Computed values

amorphous InGaZnO4 generated with a cooling rate of 270 K/ps, In atom (bonded to 5 O; 3.22 Å from the defect) at an O vacancy holding one H (charge -1; as H on metal; the missing O was bonded to 2 In and 1 Ga; nearest metals Zn at 1.5 Å, In at 1.9 Å, Zn at 2.1 Å, Zn at 2.6 Å and Ga at 3.0 Å) by r2SCAN meta-GGA (remark: not checked against measurements; a learned potential made the glass; metals trap two of the electrons, and in HSE06 such forms are almost never as stable as charge +1; includes a lasting rearrangement of the glass; without the cell's charged background, about 0.2 eV higher per unit of positive charge; with the core hole its sign may differ) -> initial-state In 1s binding-energy shift (relative to its element's mean in the defect-free film) -0.04 eV, initial-state In 1s binding-energy shift (relative to the same atom without the defect) -0.20 eV